First-principles data

NaTlOsCl6 (C2) was studied in r2SCAN+rVV10, where its largest spin magnetic moment in an atom-centered sphere equals 1.17 μB.